Relaxed structures from a DFT study of Y on Hf's site next to Y on Hf's site in HfSiO4 (I41/amd)

They can include metastable forms and reference structures, such as a clean host or a free molecule. Learned potentials proposed many of the starting structures, and made any amorphous part.

A periodic cell (Hf28O120Si30Y2, charge -2), relaxed in DD-r2SCAN (26.9% exact exchange):
180
Lattice="9.8282 3.2761 8.9057 3.2761 -9.8282 -8.9057 -3.2761 9.8282 -8.9057" pbc="T T T"
O 0.003 1.202 -15.913
O 1.191 -3.267 -14.426
O 1.203 -0.005 -13.778
Hf 3.274 -0.003 -13.362
Si 0.01 3.267 -13.359
O 3.24 -2.066 -12.987
O 3.283 2.076 -12.94
O 0.029 2.061 -12.288
O 0.023 4.479 -12.298
Si 3.215 -3.277 -11.911
Hf 0 -0.003 -11.876
Si 3.287 3.284 -11.873
O 2.065 0.019 -11.465
O 4.473 0.032 -11.475
O -2.066 6.544 -11.445
O 1.949 -3.274 -10.934
O 4.423 -3.28 -10.903
O 2.083 3.296 -10.807
O 4.496 3.307 -10.811
Si 3.278 -6.611 -10.392
Si 3.275 0.058 -10.394
Hf 0.028 3.271 -10.389
Hf 6.556 3.297 -10.395
O 6.554 -1.091 -10.003
O 0.011 1.208 -9.968
O 0.005 5.336 -9.972
O 6.546 1.286 -9.943
O 3.282 -7.839 -9.352
O 3.282 1.286 -9.355
O 3.273 -5.462 -9.291
O 3.266 -1.091 -9.292
O 3.28 5.358 -9.318
Y 3.281 -3.276 -8.917
Si -0.001 -0.001 -8.904
Si 6.549 0.058 -8.903
Hf 3.287 3.296 -8.897
Si -0.003 6.543 -8.908
O 1.092 -3.276 -8.517
O 1.221 3.276 -8.483
O 5.347 3.309 -8.481
O 7.762 3.296 -8.482
O 5.404 -3.272 -8.391
O 5.355 -6.585 -7.82
O 1.198 0.015 -7.829
O 5.352 0.036 -7.819
O 7.759 0.017 -7.835
O 1.207 6.549 -7.849
O -1.21 6.552 -7.84
Hf 3.28 -6.543 -7.423
Si 6.612 -3.275 -7.384
Hf 3.276 -0.009 -7.425
Si 0.007 3.269 -7.424
Si 6.555 3.287 -7.418
Hf 3.275 6.56 -7.418
O 3.281 2.072 -7.016
O 9.817 2.062 -6.997
O 3.279 4.487 -6.996
O 3.252 -4.537 -6.895
O 3.25 -2.015 -6.894
O -0.008 2.064 -6.354
O 6.565 2.078 -6.355
O 0.004 4.479 -6.368
O -0.004 8.615 -6.362
O 6.588 -4.486 -6.308
O 6.59 -2.064 -6.306
O 6.545 4.49 -6.349
Hf 6.553 -6.549 -5.933
Si 3.272 -3.276 -5.913
Hf 0.002 -0.004 -5.935
Hf 6.546 0 -5.935
Si 3.279 3.269 -5.938
Si 9.823 3.277 -5.938
Hf -0.005 6.549 -5.942
Hf 6.554 6.556 -5.936
O 4.487 6.556 -5.555
O 4.496 -6.576 -5.512
O 2.058 0.034 -5.507
O 4.488 0.025 -5.504
O 8.61 -0.002 -5.531
O 8.62 6.517 -5.504
O 2.065 6.55 -5.546
O 8.636 -3.285 -4.869
O 4.493 3.242 -4.882
O 2.063 3.251 -4.885
O 8.617 3.291 -4.871
O 2.055 9.851 -4.878
O 2.064 -3.28 -4.834
O 4.486 -3.275 -4.843
Si 3.272 0.007 -4.451
Si 9.809 0.003 -4.454
Hf 0.005 3.276 -4.455
Hf 6.549 3.28 -4.454
Si 3.279 6.552 -4.476
Hf 6.556 -3.273 -4.447
O -0.039 5.34 -4.083
O 6.555 -5.339 -4.028
O 6.547 -1.203 -4.021
O -0.014 1.198 -4.034
O 6.559 1.211 -4.035
O 6.565 5.344 -4.042
O 6.577 7.756 -4.042
O 3.301 5.291 -3.495
O 3.299 7.813 -3.494
O 9.839 -5.338 -3.392
O 3.272 -1.211 -3.393
O 9.776 -1.214 -3.403
O 3.27 1.204 -3.374
O 9.772 1.221 -3.405
Hf 3.276 -3.284 -2.971
Hf 9.834 -3.266 -2.973
Si 6.544 0.007 -2.965
Hf 3.275 3.285 -2.964
Si 6.609 6.55 -2.969
Hf 3.271 9.819 -2.966
O 11.897 -3.294 -2.554
O 1.199 3.239 -2.57
O 5.353 3.261 -2.56
O 7.761 3.288 -2.55
O 5.352 9.837 -2.56
O 5.344 -3.273 -2.54
O 7.761 -3.276 -2.549
O 1.204 -0.033 -1.908
O 5.33 0 -1.906
O 7.74 0.009 -1.891
O 7.841 6.547 -1.934
O 5.459 6.552 -1.872
Si 6.554 -3.268 -1.482
Hf 3.264 -0.02 -1.492
Hf 9.812 0.004 -1.475
Si 6.552 3.277 -1.486
Y 3.27 6.552 -1.472
Si 6.549 9.82 -1.482
O 9.838 -4.473 -1.07
O 3.271 -2.082 -1.072
O 9.813 -2.069 -1.075
O 9.81 2.078 -1.074
O 3.285 4.367 -1.097
O 3.269 1.99 -1.034
O 6.546 -2.061 -0.417
O 6.54 2.068 -0.421
O 6.569 4.474 -0.409
O 6.566 8.621 -0.408
O 6.541 11.025 -0.414
Si 9.83 -3.268 -0.001
Hf 6.523 0.005 0
Si 3.276 3.218 0.005
Hf 6.567 6.548 -0.009
Hf 6.547 13.083 0.006
O 2.055 -0.032 0.422
O 4.468 -0.02 0.418
O 8.639 6.543 0.408
O 8.539 0.005 0.451
O 4.602 6.55 0.545
O 8.617 -3.268 1.055
O 11.028 -3.285 1.077
O 4.486 3.257 1.076
O 8.618 3.264 1.067
Si 3.264 -0.008 1.483
Si 9.771 0.002 1.486
Hf 6.551 3.278 1.487
Hf 6.546 9.818 1.49
O 6.528 -1.204 1.908
O 6.522 1.214 1.899
O 6.607 5.331 1.921
O 6.603 7.766 1.92
O 9.802 -1.204 2.559
O 3.268 1.2 2.55
O 9.815 1.208 2.558
Si 6.541 0.009 2.97
Si 6.571 6.549 2.971
O 5.348 3.281 3.389
O 7.763 3.261 3.388
O 7.759 0.035 4.02
O 7.769 6.554 4.048
Hf 9.825 -0.004 4.453
Si 6.556 3.274 4.454
O 9.834 2.062 4.865
O 6.548 2.074 5.524
Si 9.824 3.264 5.935
O 8.617 3.256 6.998

A periodic cell (Hf28O120Si30Y2, charge -2), relaxed in r2SCAN:
180
Lattice="9.8719 3.2906 8.956 3.2906 -9.8719 -8.956 -3.2906 9.8719 -8.956" pbc="T T T"
O 0.003 1.21 -16.005
O 1.199 -3.281 -14.509
O 1.21 -0.005 -13.855
Hf 3.289 -0.004 -13.438
Si 0.011 3.281 -13.434
O 3.255 -2.073 -13.061
O 3.297 2.083 -13.015
O 0.031 2.069 -12.356
O 0.023 4.502 -12.366
Si 3.229 -3.292 -11.978
Hf 0 -0.003 -11.943
Si 3.302 3.299 -11.94
O 2.072 0.018 -11.531
O 4.495 0.032 -11.541
O -2.074 6.572 -11.511
O 1.955 -3.288 -10.993
O 4.444 -3.295 -10.963
O 2.09 3.311 -10.866
O 4.518 3.323 -10.871
Si 3.293 -6.641 -10.45
Si 3.289 0.059 -10.452
Hf 6.585 3.312 -10.454
Hf 0.028 3.285 -10.447
O 6.583 -1.097 -10.062
O 0.012 1.215 -10.026
O 6.575 1.295 -10.001
O 0.005 5.358 -10.03
O 3.297 -7.877 -9.403
O 3.297 1.295 -9.407
O 3.294 5.38 -9.368
O 3.288 -5.485 -9.342
O 3.281 -1.097 -9.343
Y 3.295 -3.291 -8.968
Si -0.001 -0.001 -8.954
Si 6.578 0.059 -8.954
Si -0.003 6.572 -8.958
Hf 3.302 3.311 -8.947
O 1.098 -3.291 -8.567
O 1.229 3.29 -8.532
O 5.369 3.324 -8.53
O 7.799 3.311 -8.531
O 5.427 -3.287 -8.441
O 5.376 -6.613 -7.863
O 1.206 0.015 -7.872
O 5.373 0.036 -7.862
O 7.795 0.016 -7.878
O -1.217 6.582 -7.882
O 1.214 6.577 -7.891
Hf 3.295 -6.571 -7.465
Hf 3.291 -0.01 -7.467
Si 0.007 3.283 -7.466
Si 6.584 3.302 -7.46
Hf 3.29 6.589 -7.46
Si 6.642 -3.289 -7.426
O 3.295 2.079 -7.057
O 9.859 2.069 -7.038
O 3.294 4.509 -7.037
O 3.266 -4.558 -6.937
O 3.265 -2.022 -6.936
O -0.009 2.071 -6.388
O 6.595 2.085 -6.389
O 0.004 4.501 -6.402
O 6.574 4.512 -6.382
O -0.004 8.651 -6.395
O 6.617 -4.508 -6.343
O 6.618 -2.071 -6.341
Hf 6.582 -6.578 -5.966
Hf 0.003 -0.004 -5.968
Hf 6.575 0 -5.968
Si 3.294 3.283 -5.972
Si 9.867 3.292 -5.972
Hf -0.005 6.578 -5.976
Hf 6.584 6.585 -5.97
Si 3.286 -3.291 -5.947
O 8.647 -0.002 -5.565
O 2.071 6.579 -5.579
O 4.509 6.585 -5.588
O 4.518 -6.604 -5.545
O 2.065 0.034 -5.54
O 4.51 0.025 -5.537
O 8.656 6.545 -5.536
O 2.071 -3.294 -4.86
O 4.509 -3.289 -4.869
O 8.672 -3.3 -4.895
O 2.07 3.265 -4.911
O 4.515 3.256 -4.908
O 8.653 3.307 -4.897
O 2.062 9.895 -4.903
Hf 6.585 -3.287 -4.472
Si 3.287 0.008 -4.476
Si 9.852 0.004 -4.48
Hf 0.005 3.29 -4.48
Hf 6.578 3.294 -4.479
Si 3.294 6.581 -4.501
O 6.584 -5.361 -4.053
O -0.015 1.205 -4.059
O 6.589 1.219 -4.06
O -0.039 5.361 -4.107
O 6.592 5.366 -4.066
O 6.606 7.793 -4.067
O 6.576 -1.211 -4.046
O 3.316 5.312 -3.512
O 3.314 7.849 -3.511
O 9.883 -5.36 -3.41
O 3.287 -1.219 -3.411
O 9.82 -1.221 -3.421
O 3.285 1.212 -3.391
O 9.815 1.229 -3.422
Hf 3.29 -3.298 -2.988
Hf 9.877 -3.281 -2.99
Si 6.573 0.007 -2.982
Hf 3.289 3.3 -2.981
Si 6.639 6.579 -2.986
Hf 3.285 9.862 -2.983
O 5.366 -3.287 -2.557
O 7.797 -3.291 -2.566
O 11.947 -3.307 -2.57
O 1.207 3.255 -2.586
O 5.374 3.275 -2.576
O 7.797 3.304 -2.567
O 5.373 9.881 -2.577
O 1.212 -0.034 -1.917
O 5.351 0 -1.916
O 7.777 0.008 -1.9
O 5.482 6.581 -1.881
O 7.879 6.575 -1.944
Si 6.583 -3.282 -1.49
Hf 3.278 -0.021 -1.501
Hf 9.856 0.004 -1.483
Si 6.581 3.291 -1.494
Y 3.285 6.581 -1.48
Si 6.578 9.863 -1.491
O 9.883 -4.494 -1.077
O 3.286 -2.09 -1.079
O 9.857 -2.076 -1.083
O 9.854 2.085 -1.082
O 3.299 4.387 -1.105
O 3.283 1.995 -1.041
O 6.576 -2.068 -0.418
O 6.568 2.075 -0.422
O 6.598 4.496 -0.409
O 6.596 8.657 -0.409
O 6.569 11.075 -0.414
Si 9.874 -3.282 -0.001
Hf 6.552 0.005 -0.001
Si 3.291 3.232 0.005
Hf 6.596 6.577 -0.009
Hf 6.576 13.141 0.006
O 2.062 -0.033 0.423
O 4.49 -0.021 0.418
O 8.675 6.572 0.408
O 8.573 0.005 0.452
O 4.625 6.579 0.545
O 8.654 -3.282 1.063
O 11.079 -3.3 1.085
O 4.508 3.272 1.084
O 8.655 3.278 1.075
Si 3.278 -0.008 1.492
Si 9.813 0.002 1.494
Hf 6.58 3.293 1.495
Hf 6.575 9.862 1.499
O 6.557 -1.212 1.918
O 6.55 1.222 1.908
O 6.637 5.352 1.931
O 6.632 7.802 1.929
O 9.846 -1.212 2.575
O 3.283 1.207 2.567
O 9.86 1.215 2.574
Si 6.57 0.009 2.986
Si 6.6 6.578 2.988
O 5.37 3.295 3.407
O 7.799 3.275 3.405
O 7.796 0.035 4.045
O 7.805 6.583 4.073
Hf 9.868 -0.004 4.478
Si 6.585 3.289 4.48
O 9.878 2.069 4.891
O 6.577 2.08 5.557
Si 9.868 3.279 5.969
O 8.653 3.27 7.04

A periodic cell (Hf28O120Si30Y2, net moment 2 μB), relaxed in HSEsol:
180
Lattice="9.8199 3.2733 8.8908 3.2733 -9.8199 -8.8908 -3.2733 9.8199 -8.8908" pbc="T T T"
O 0 1.2 -15.888
O 1.208 -3.268 -14.39
O 1.204 -0.011 -13.745
Hf 3.265 0.021 -13.337
Si 0.019 3.266 -13.338
O 3.247 -2.056 -12.936
O 3.283 2.079 -12.929
O 0.039 2.06 -12.265
O 0.037 4.479 -12.274
Si 3.101 -3.283 -11.933
Si 3.298 3.288 -11.857
O 4.47 0.045 -11.468
O 2.064 0.01 -11.446
O -2.073 6.539 -11.438
O 1.937 -3.277 -10.866
O 4.416 -3.282 -10.907
O 2.099 3.292 -10.783
O 4.503 3.294 -10.788
Si 3.285 -6.6 -10.38
Si 3.278 0.053 -10.379
Hf 0.062 3.266 -10.372
Hf 6.555 3.292 -10.376
O 0.02 1.204 -9.959
O 6.55 1.254 -9.956
O 0.009 5.33 -9.967
O 6.47 -1.144 -9.947
O 3.269 -7.8 -9.307
O 3.348 -5.403 -9.315
O 3.332 -1.137 -9.307
O 3.271 1.258 -9.311
O 3.286 5.351 -9.294
Si 0.001 -0.007 -8.892
Si 6.533 0.053 -8.883
Hf 3.299 3.292 -8.883
Hf 9.81 3.254 -8.886
Si -0.003 6.537 -8.899
Y 3.133 -3.27 -8.848
O 1.244 3.273 -8.472
O 5.349 3.291 -8.478
O 7.758 3.288 -8.477
O 5.403 -3.265 -8.356
O 5.349 -6.592 -7.795
O 1.212 -0.019 -7.824
O 7.752 0.012 -7.822
O 5.344 0.053 -7.788
O -1.205 6.541 -7.818
O 1.205 6.541 -7.831
Hf 3.286 -6.555 -7.404
Hf 3.276 0.009 -7.404
Si 0.037 3.263 -7.405
Si 6.554 3.291 -7.407
Hf 3.28 6.555 -7.412
Si 6.718 -3.264 -7.33
O 3.286 2.072 -7.004
O 9.813 2.057 -6.993
O 3.286 4.488 -6.992
O 3.278 -4.52 -6.91
O 3.266 -2.023 -6.906
O 6.572 -4.491 -6.327
O 6.583 -2.042 -6.319
O 0.011 2.054 -6.337
O 6.564 2.086 -6.332
O 0.015 4.471 -6.338
O 6.544 4.495 -6.337
O -0.012 8.602 -6.334
Hf 0.002 6.538 -5.968
Hf 6.554 -6.568 -5.926
Si 3.278 -3.273 -5.894
Hf 6.539 0.037 -5.921
Si 3.282 3.273 -5.927
Si 9.815 3.269 -5.925
Hf 6.556 6.553 -5.93
O 4.5 -6.566 -5.516
O 2.056 0.021 -5.515
O 4.48 0.019 -5.504
O 8.604 -0.001 -5.534
O 2.051 6.541 -5.542
O 8.625 6.523 -5.513
O 4.484 6.554 -5.542
O 8.611 -3.279 -4.872
O 2.065 3.254 -4.868
O 4.49 3.252 -4.857
O 8.61 3.282 -4.852
O 2.046 9.84 -4.856
O 2.062 -3.281 -4.83
O 4.495 -3.268 -4.83
Hf 0.007 3.236 -4.45
Si 3.267 6.546 -4.478
Hf 6.544 -3.264 -4.404
Si 3.263 0 -4.445
Si 9.797 0.001 -4.449
Hf 6.547 3.288 -4.443
O -0.037 5.315 -4.053
O 6.558 -5.329 -4.038
O 6.53 -1.198 -4.033
O -0.018 1.187 -4.04
O 6.535 1.219 -4.035
O 6.588 5.343 -4.046
O 6.6 7.752 -4.046
O 3.28 5.296 -3.466
O 3.268 7.793 -3.462
O 9.826 -5.331 -3.379
O 3.259 -1.215 -3.38
O 9.765 -1.213 -3.387
O 3.26 1.202 -3.368
O 9.766 1.213 -3.384
Hf 3.265 -3.282 -2.96
Hf 9.825 -3.268 -2.964
Si 6.509 0.01 -2.967
Hf 3.27 3.264 -2.968
Hf 9.815 3.273 -2.964
Si 6.659 6.547 -2.975
Hf 3.259 9.828 -2.968
O 7.751 -3.268 -2.554
O 1.202 3.22 -2.583
O 7.749 3.283 -2.554
O 5.34 -3.268 -2.541
O 11.887 -3.286 -2.55
O 5.334 3.292 -2.548
O 5.329 9.795 -2.548
O 1.196 -0.018 -1.894
O 5.302 0 -1.899
O 7.703 0.007 -1.888
O 5.51 6.549 -1.869
O 7.87 6.543 -1.914
Si 6.548 -3.264 -1.473
Hf 3.247 -0.019 -1.489
Hf 9.731 0.003 -1.475
Si 6.544 3.28 -1.479
Y 3.412 6.543 -1.523
Si 6.54 9.808 -1.478
O 9.832 -4.469 -1.073
O 3.259 -2.078 -1.077
O 9.796 -2.063 -1.084
O 3.275 2.015 -1.061
O 9.792 2.068 -1.082
O 3.213 4.41 -1.065
O 6.537 -2.057 -0.405
O 6.526 2.069 -0.413
O 6.574 4.478 -0.399
O 6.569 8.609 -0.397
O 6.534 11.016 -0.408
Si 9.825 -3.261 -0.003
Hf 6.484 0.007 0
Si 3.268 3.22 0.007
Hf 6.634 6.544 -0.005
O 2.043 -0.021 0.416
O 4.447 -0.019 0.411
O 8.496 0.003 0.433
O 10.856 -0.003 0.388
O 8.662 6.539 0.408
O 4.608 6.551 0.494
O 8.618 -3.266 1.066
O 11.036 -3.249 1.067
O 4.482 3.263 1.074
O 8.617 3.263 1.073
Si 3.247 -0.015 1.485
Si 9.706 -0.001 1.494
Hf 6.551 3.273 1.483
Hf 6.54 9.815 1.483
O 6.509 -1.206 1.902
O 6.507 1.213 1.893
O 6.599 5.334 1.903
O 6.6 7.759 1.906
O 9.765 -1.206 2.565
O 3.263 1.194 2.558
O 9.777 1.203 2.565
Si 6.526 0.007 2.966
Hf 9.818 3.258 2.962
Si 6.569 6.545 2.968
O 5.342 3.284 3.373
O 7.756 3.265 3.371
O 7.74 0.023 4.032
O 7.761 6.547 4.053
Hf 9.81 -0.007 4.449
Si 6.55 3.277 4.444
O 9.821 2.052 4.856
O 6.546 2.073 5.516
Si 9.812 3.256 5.926
O 8.607 3.258 6.996

A periodic cell (Hf28O120Si30Y2, charge -1, net moment 1 μB), relaxed in HSEsol:
180
Lattice="9.8199 3.2733 8.8908 3.2733 -9.8199 -8.8908 -3.2733 9.8199 -8.8908" pbc="T T T"
O 0.002 1.2 -15.891
O 1.195 -3.271 -14.405
O 1.203 -0.009 -13.746
Hf 3.269 -0.014 -13.334
Si 0.017 3.269 -13.34
O 3.253 -2.07 -12.959
O 3.283 2.07 -12.926
O 0.027 2.062 -12.266
O 0.033 4.48 -12.273
Si 3.223 -3.279 -11.877
Si 3.292 3.281 -11.857
O 4.47 0.031 -11.46
O 2.064 0.012 -11.448
O -2.07 6.541 -11.442
O 1.942 -3.274 -10.907
O 4.419 -3.276 -10.835
O 2.088 3.294 -10.786
O 4.498 3.302 -10.789
Si 3.28 -6.601 -10.373
Si 3.274 0.055 -10.373
Hf 0.043 3.268 -10.375
Hf 6.553 3.288 -10.378
O 0.013 1.208 -9.961
O 6.546 1.256 -9.95
O 0.003 5.331 -9.965
O 6.492 -1.142 -9.946
O 3.276 -7.824 -9.321
O 3.294 -5.444 -9.271
O 3.282 -1.098 -9.268
O 3.278 1.281 -9.326
O 3.282 5.352 -9.294
Y 3.177 -3.267 -8.918
Si 6.537 0.051 -8.881
Hf 3.29 3.294 -8.883
Si -0.004 6.536 -8.891
O 1.229 3.275 -8.477
O 5.347 3.296 -8.478
O 7.758 3.286 -8.479
O 5.381 -3.286 -8.286
O 5.353 -6.593 -7.798
O 1.199 0.01 -7.814
O 5.346 0.045 -7.787
O 7.753 0.016 -7.818
O -1.209 6.542 -7.818
O 1.207 6.541 -7.829
Hf 3.283 -6.554 -7.415
Hf 3.27 0.005 -7.41
Si 0.02 3.267 -7.409
Si 6.553 3.29 -7.409
Hf 3.274 6.556 -7.409
Si 6.718 -3.258 -7.315
O 3.281 2.074 -7.009
O 9.811 2.058 -6.993
O 3.282 4.487 -6.991
O 3.314 -4.514 -6.92
O 3.253 -2.012 -6.905
O 6.576 -4.494 -6.32
O 6.614 -2.043 -6.29
O -0.002 2.061 -6.337
O 6.564 2.085 -6.335
O 0.008 4.474 -6.345
O 6.544 4.494 -6.337
O -0.008 8.6 -6.339
Hf 6.552 -6.58 -5.922
Si 3.286 -3.262 -5.907
Hf 0 -0.002 -5.927
Hf 6.542 0.033 -5.918
Si 3.28 3.271 -5.927
Si 9.816 3.271 -5.927
Hf -0.003 6.539 -5.929
Hf 6.553 6.555 -5.934
O 4.491 6.553 -5.555
O 4.5 -6.57 -5.513
O 2.055 0.03 -5.509
O 4.485 0.021 -5.5
O 8.602 0.004 -5.531
O 2.065 6.545 -5.548
O 8.624 6.537 -5.516
O 8.613 -3.291 -4.866
O 2.065 3.248 -4.867
O 4.492 3.242 -4.864
O 8.609 3.287 -4.856
O 2.052 9.84 -4.856
O 2.069 -3.291 -4.837
O 4.499 -3.259 -4.833
Si 3.281 6.546 -4.482
Hf 6.547 -3.263 -4.4
Si 3.266 0.003 -4.445
Si 9.8 0.002 -4.448
Hf 0.008 3.271 -4.446
Hf 6.545 3.288 -4.445
O -0.02 5.332 -4.069
O 6.553 -5.334 -4.037
O 6.535 -1.198 -4.021
O -0.016 1.198 -4.036
O 6.545 1.219 -4.035
O 6.577 5.346 -4.048
O 6.584 7.755 -4.048
O 3.301 5.285 -3.488
O 3.299 7.799 -3.479
O 9.829 -5.334 -3.379
O 3.263 -1.216 -3.382
O 9.757 -1.217 -3.394
O 3.264 1.201 -3.364
O 9.761 1.218 -3.39
Hf 3.267 -3.281 -2.963
Hf 9.83 -3.267 -2.966
Si 6.526 0.014 -2.96
Hf 3.27 3.27 -2.964
Hf 9.819 3.272 -2.966
Si 6.62 6.55 -2.972
Hf 3.26 9.812 -2.963
O 7.752 -3.271 -2.551
O 11.888 -3.285 -2.553
O 1.203 3.232 -2.571
O 5.341 3.274 -2.558
O 7.752 3.288 -2.554
O 5.334 9.809 -2.554
O 5.34 -3.269 -2.54
O 1.201 -0.028 -1.898
O 5.314 0.003 -1.897
O 7.721 0.013 -1.884
O 5.466 6.548 -1.872
O 7.843 6.548 -1.918
Si 6.549 -3.263 -1.471
Hf 3.254 -0.023 -1.489
Hf 9.778 0.004 -1.485
Si 6.544 3.278 -1.483
Y 3.298 6.527 -1.536
Si 6.541 9.809 -1.482
O 9.833 -4.472 -1.076
O 3.264 -2.082 -1.077
O 9.802 -2.066 -1.086
O 3.273 1.997 -1.052
O 9.798 2.074 -1.081
O 3.256 4.383 -1.08
O 6.539 -2.055 -0.408
O 6.529 2.07 -0.414
O 6.564 4.477 -0.403
O 6.567 8.611 -0.403
O 6.536 11.014 -0.409
Si 9.824 -3.263 -0.005
Hf 6.503 0.009 0
Si 3.275 3.211 0.005
Si 9.818 3.273 -0.001
Hf 6.601 6.546 -0.02
Hf 6.54 13.07 0.003
O 2.048 -0.029 0.414
O 4.457 -0.023 0.41
O 8.512 0.009 0.437
O 10.882 -0.004 0.38
O 8.643 6.539 0.403
O 4.583 6.565 0.487
O 8.614 -3.263 1.058
O 11.026 -3.267 1.075
O 4.484 3.252 1.08
O 8.61 3.266 1.07
Si 3.255 -0.019 1.482
Si 9.732 0.005 1.485
Hf 6.549 3.274 1.483
Hf 6.543 9.813 1.486
O 6.518 -1.202 1.9
O 6.509 1.216 1.892
O 6.583 5.333 1.899
O 6.584 7.757 1.904
O 9.782 -1.201 2.559
O 3.266 1.189 2.556
O 9.795 1.21 2.559
Si 6.532 0.009 2.966
Si 6.565 6.543 2.966
O 5.341 3.281 3.376
O 7.754 3.265 3.371
O 7.75 0.034 4.025
O 7.759 6.548 4.048
Hf 9.814 -0.002 4.442
Si 6.55 3.272 4.446
O 9.824 2.058 4.851
O 6.544 2.068 5.518
Si 9.814 3.262 5.923
O 8.608 3.253 6.993

A periodic cell (Hf28O120Si30Y2, charge -2), relaxed in HSEsol:
180
Lattice="9.8199 3.2733 8.8908 3.2733 -9.8199 -8.8908 -3.2733 9.8199 -8.8908" pbc="T T T"
O 0.003 1.202 -15.893
O 1.193 -3.265 -14.408
O 1.203 -0.005 -13.748
Hf 3.272 -0.004 -13.34
Si 0.009 3.264 -13.337
O 3.238 -2.064 -12.97
O 3.28 2.073 -12.925
O 0.029 2.059 -12.261
O 0.023 4.476 -12.27
Si 3.214 -3.275 -11.889
Hf 0 -0.003 -11.856
Si 3.284 3.28 -11.853
O 2.063 0.018 -11.452
O 4.47 0.031 -11.461
O -2.064 6.538 -11.433
O 1.947 -3.271 -10.908
O 4.423 -3.278 -10.877
O 2.08 3.292 -10.782
O 4.493 3.304 -10.786
Si 3.276 -6.603 -10.374
Si 3.272 0.055 -10.376
Hf 0.027 3.268 -10.371
Hf 6.55 3.294 -10.378
O 6.549 -1.095 -9.993
O 0.012 1.207 -9.958
O 0.004 5.331 -9.962
O 6.54 1.283 -9.935
O 3.279 -7.83 -9.328
O 3.27 -5.452 -9.27
O 3.263 -1.095 -9.271
O 3.28 1.283 -9.331
O 3.277 5.352 -9.295
Y 3.278 -3.274 -8.902
Si 0 -0.001 -8.889
Si 6.543 0.056 -8.889
Hf 3.284 3.293 -8.882
Si -0.003 6.538 -8.893
O 1.096 -3.274 -8.509
O 1.221 3.273 -8.475
O 5.342 3.305 -8.474
O 7.757 3.292 -8.475
O 5.396 -3.269 -8.386
O 5.349 -6.578 -7.801
O 1.199 0.015 -7.81
O 5.346 0.036 -7.801
O 7.753 0.016 -7.816
O -1.21 6.547 -7.82
O 1.207 6.543 -7.829
Hf 3.278 -6.538 -7.411
Si 6.605 -3.272 -7.374
Hf 3.274 -0.009 -7.413
Si 0.008 3.266 -7.411
Si 6.549 3.284 -7.406
Hf 3.273 6.554 -7.406
O 3.278 2.07 -7.01
O 9.809 2.059 -6.992
O 3.276 4.485 -6.99
O 3.249 -4.534 -6.891
O 3.248 -2.012 -6.89
O 0.004 4.476 -6.35
O 6.58 -4.483 -6.293
O 6.583 -2.062 -6.291
O -0.008 2.062 -6.336
O 6.56 2.075 -6.337
O 6.539 4.486 -6.331
O -0.004 8.608 -6.344
Hf 6.547 -6.543 -5.923
Si 3.27 -3.273 -5.905
Hf 0.002 -0.004 -5.925
Hf 6.541 0 -5.925
Si 3.276 3.266 -5.927
Si 9.815 3.274 -5.928
Hf -0.005 6.543 -5.932
Hf 6.548 6.55 -5.926
O 4.484 6.551 -5.551
O 4.493 -6.571 -5.509
O 2.056 0.034 -5.505
O 4.485 0.025 -5.502
O 8.603 -0.003 -5.529
O 2.062 6.545 -5.543
O 8.611 6.511 -5.501
O 8.626 -3.282 -4.855
O 2.06 3.248 -4.87
O 4.49 3.239 -4.867
O 8.609 3.288 -4.856
O 2.053 9.844 -4.863
O 2.062 -3.278 -4.821
O 4.484 -3.272 -4.829
Si 3.276 6.547 -4.467
Hf 6.55 -3.27 -4.44
Si 3.269 0.007 -4.444
Si 9.801 0.003 -4.447
Hf 0.005 3.273 -4.447
Hf 6.543 3.277 -4.446
O -0.037 5.335 -4.081
O 6.549 -5.334 -4.028
O 6.541 -1.203 -4.022
O -0.015 1.198 -4.034
O 6.554 1.211 -4.035
O 6.558 5.339 -4.041
O 6.571 7.751 -4.042
O 3.298 5.285 -3.482
O 3.296 7.807 -3.481
O 9.83 -5.333 -3.38
O 3.269 -1.212 -3.381
O 9.768 -1.214 -3.39
O 3.267 1.203 -3.362
O 9.764 1.221 -3.392
Hf 3.273 -3.281 -2.966
Hf 9.825 -3.263 -2.968
Si 6.538 0.007 -2.961
Hf 3.272 3.282 -2.959
Si 6.601 6.544 -2.964
Hf 3.268 9.811 -2.961
O 7.755 -3.274 -2.552
O 11.886 -3.29 -2.556
O 1.199 3.238 -2.571
O 5.347 3.258 -2.562
O 7.755 3.286 -2.553
O 5.346 9.829 -2.563
O 5.339 -3.27 -2.543
O 1.204 -0.032 -1.898
O 5.324 0 -1.897
O 7.734 0.008 -1.882
O 5.45 6.547 -1.863
O 7.833 6.541 -1.923
Si 6.549 -3.265 -1.479
Hf 3.261 -0.02 -1.49
Hf 9.804 0.004 -1.473
Si 6.546 3.274 -1.483
Y 3.267 6.547 -1.47
Si 6.543 9.811 -1.48
O 9.83 -4.47 -1.074
O 3.268 -2.079 -1.076
O 9.805 -2.066 -1.08
O 9.802 2.075 -1.079
O 3.282 4.368 -1.101
O 3.266 1.99 -1.041
O 6.541 -2.058 -0.41
O 6.534 2.066 -0.414
O 6.564 4.471 -0.402
O 6.561 8.613 -0.401
O 6.535 11.016 -0.407
Si 9.822 -3.265 -0.001
Hf 6.518 0.005 0
Si 3.273 3.218 0.004
Hf 6.562 6.543 -0.008
Hf 6.542 13.073 0.006
O 2.053 -0.031 0.414
O 4.466 -0.019 0.41
O 8.533 0.005 0.442
O 8.631 6.538 0.401
O 4.599 6.544 0.536
O 8.61 -3.265 1.061
O 11.019 -3.283 1.082
O 4.483 3.255 1.08
O 8.61 3.261 1.072
Si 3.261 -0.007 1.481
Si 9.764 0.002 1.483
Hf 6.545 3.276 1.484
Hf 6.54 9.81 1.487
O 6.523 -1.203 1.898
O 6.517 1.214 1.889
O 6.602 5.325 1.911
O 6.598 7.76 1.909
O 9.795 -1.204 2.561
O 3.266 1.201 2.553
O 9.808 1.207 2.56
Si 6.536 0.009 2.965
Si 6.564 6.543 2.966
O 5.342 3.278 3.377
O 7.757 3.259 3.375
O 7.755 0.036 4.021
O 7.762 6.549 4.048
Hf 9.817 -0.004 4.445
Si 6.55 3.272 4.447
O 9.826 2.06 4.85
O 6.543 2.071 5.521
Si 9.816 3.263 5.925
O 8.609 3.254 6.994
